Simulation summary

With r²SCAN+U, we obtain for Fe2Ti2O7 (space group C2/m, #12) an elastic constant (C11) of 302 GPa, an elastic constant (C12) of 128 GPa, an elastic constant (C13) of 110 GPa, an elastic constant (C22) of 189 GPa, an elastic constant (C23) of 110 GPa and an elastic constant (C33) of 236 GPa.